Calculated properties

1. amorphous InGaZnO4 (cooled at 3 K/ps), O atom (bonded to 1 In, 1 Ga and 2 Zn; 2.81 Å from the defect) at interstitial H (charge +1; as a hydroxyl; nearest metals Zn at 2.5 Å, Zn at 2.6 Å, In at 2.7 Å, Zn at 2.9 Å and Zn at 3.0 Å): LAK on r2SCAN geometries (remark: such values missed their lab check; a learned potential made the glass) C_Q (e²qQ/h) of ¹⁷O -1.95 MHz
2. a-Ga$_{2}$O$_{3}$, O atom (bonded to 3 Ga; 2.91 Å from the defect) at an O vacancy holding one H (charge +1; as H on metal; the missing O was bonded to 3 Ga; nearest metals Ga at 1.9 Å, Ga at 2.2 Å, Ga at 2.3 Å, Ga at 3.3 Å and Ga at 3.7 Å): HSE06 on r2SCAN geometries (remark: such values missed their lab check; a learned potential made the glass) C_Q (e²qQ/h) of ¹⁷O 6.41 MHz
3. amorphous indium gallium zinc oxide with an atomic ratio of In:Ga:Zn = 4:2:3, O atom (bonded to 4 In; 2.67 Å from the defect) at an O vacancy holding one H (charge -1; as H on metal; the missing O was bonded to 2 In and 2 Zn; nearest metals Zn at 1.8 Å, Zn at 1.9 Å, In at 2.1 Å, In at 2.5 Å and Zn at 3.6 Å): HSE06 on r2SCAN geometries (remark: such values missed their lab check; a learned potential made the glass; it may ionize in a larger cell; metals trap two of the electrons, and in HSE06 such forms are almost never as stable as charge +1) C_Q (e²qQ/h) of ¹⁷O 1.84 MHz
4. amorphous indium gallium zinc oxide with an atomic ratio of In:Ga:Zn = 3:1:1, O atom (bonded to 3 In and 1 Zn; 3.89 Å from the defect) at interstitial H (charge +1; as a hydroxyl; nearest metals In at 2.6 Å, In at 2.7 Å, In at 2.8 Å, Ga at 2.8 Å and In at 3.0 Å): r2SCAN (remark: such values missed their lab check; a learned potential made the glass) C_Q (e²qQ/h) of ¹⁷O 2.28 MHz, quadrupole asymmetry parameter η 0.37
5. amorphous indium gallium zinc oxide with an atomic ratio of In:Ga:Zn = 1:3:2, O atom (bonded to 3 Ga; 2.84 Å from the defect) at an O vacancy holding one H (charge +1; as H on metal; the missing O was bonded to 1 Ga and 3 Zn; nearest metals Ga at 1.7 Å, Zn at 2.1 Å, Zn at 2.1 Å, Zn at 2.3 Å and Ga at 3.0 Å): HSE06 on r2SCAN geometries (remark: such values missed their lab check; a learned potential made the glass) C_Q (e²qQ/h) of ¹⁷O 4.89 MHz
6. amorphous In-Ga-Zn oxide (In:Ga:Zn = 2:1:1), O atom (bonded to 2 In and 1 Zn; 2.91 Å from the defect) at an O vacancy (charge 0; the missing O was bonded to 2 In and 2 Zn; nearest metals In at 1.3 Å, In at 1.8 Å, Zn at 2.3 Å, Zn at 2.7 Å and Ga at 3.5 Å): HSE06 on r2SCAN geometries (remark: such values missed their lab check; a learned potential made the glass; includes a lasting rearrangement of the glass) C_Q (e²qQ/h) of ¹⁷O 3.83 MHz
7. indium zinc oxide (amorphous, 5 In per 1 Zn), O atom (bonded to 3 In; 2.87 Å from the defect) at an O vacancy holding two H (charge +2; as one H on metal and a hydroxyl; the missing O was bonded to 4 In and 1 Zn; nearest metals Zn at 2.0 Å, In at 2.3 Å, In at 2.6 Å, In at 2.7 Å and In at 2.8 Å): LAK on r2SCAN geometries (remark: such values missed their lab check; a learned potential made the glass) C_Q (e²qQ/h) of ¹⁷O 4.76 MHz
8. amorphous In-Ga-Zn oxide (In:Ga:Zn = 1:1:2), O atom (bonded to 4 Zn at 1.93 to 2.04 Å), defect-free, quenched sample 5: r2SCAN with semicore states (remark: such values missed their lab check; a learned potential made the glass) C_Q (e²qQ/h) of ¹⁷O 1.58 MHz
9. amorphous In-Zn oxide (In:Zn = 1:3), O atom (bonded to 1 In and 3 Zn; 3.83 Å from the defect) at interstitial H (charge +1; as a hydroxyl; nearest metals Zn at 2.5 Å, Zn at 2.5 Å, Zn at 2.6 Å, Zn at 2.6 Å and Zn at 2.6 Å): HSE06 on r2SCAN geometries (remark: such values missed their lab check; a learned potential made the glass; includes a lasting rearrangement of the glass) C_Q (e²qQ/h) of ¹⁷O -2.22 MHz
10. indium gallium oxide (amorphous, 3 In per 1 Ga), O atom (neighbours In at 2.12 Å (which has 5 O), In at 2.16 Å (5 O), In at 2.27 Å (5 O), In at 2.34 Å (4 O); 3.14 Å from the defect) at an O vacancy holding one H (charge -1; as H on metal; the missing O was bonded to 4 In; nearest metals Ga at 1.6 Å, In at 2.2 Å, In at 2.3 Å, In at 2.6 Å and In at 3.7 Å): r2SCAN (remark: such values missed their lab check; a learned potential made the glass; it may ionize in a larger cell; metals trap two of the electrons, and in HSE06 such forms are almost never as stable as charge +1) C_Q (e²qQ/h) of ¹⁷O -2.27 MHz, quadrupole asymmetry parameter η 0.67